Calculated properties

formula	space group	system	method	remark	magnetization M [μB per atom]
ScInCrF<sub>6</sub>	C2, #5	(100) surface plane, 11.6-Å-thick slab	DFT-r2SCAN	-	0.4
Hf<sub>5</sub>TaFe<sub>4</sub>	P4/mmm, #123	(110) surface plane, 6.6-Å-thick slab	DFT-HSE06	doubtful	0.4
CrAl<sub>3</sub>	P6<sub>3</sub>/mmc, #194	(0001) surface plane, 6.8-Å-thick slab	DFT (LDA)	-	0.4
Fe<sub>7</sub>Co<sub>2</sub>	P-3m1, #164	(10-10) surface plane, 10.3-Å-thick slab	DFT-r2SCAN	-	2.6